First-principles data

DFT (PBEsol) gives the (010) facet of Ru₂CuAl₃ (Cmmm) (6.2 Å film) a density of states N(E) averaged over approximately E_F ± 0.2 eV of 0.442 states/eV per atom.
DFT (r2SCAN) gives the (100) facet of BaZn₂AlGe (I4mm) (13.3 Å film) a density of states N(E) averaged over approximately E_F ± 0.2 eV of 0.361 states/eV per atom.